Calculated properties

According to transition-state theory on rev-vdW-DF2//r²SCAN+rVV10 (no better than guessing on published processes), the initial uptake of HfI4 after the inhibitor acetylacetone (enol) (100 Pa; a full layer wherever it stays) on bare W(110) vs. amorphous Si$_3$N$_4$ (4.3 nm⁻² NH$_2$, 4.3 nm⁻² NH) (at 10 Pa precursor) (remark: this method missed its lab check on sticking probabilities; first steps on ideal surfaces, not a film's selectivity; one patch of a glass that a learned potential made; the slab has a lower form; this approach missed its lab check on selectivity; uptake on Si3N4 may be too high) has a log10 of the ratio of the uptake rate on W(110) to that on Si$_3$N$_4$ at 150 °C of -19.8 and a log10 of the ratio of the uptake rate on W(110) to that on Si$_3$N$_4$ at 250 °C of -17.7.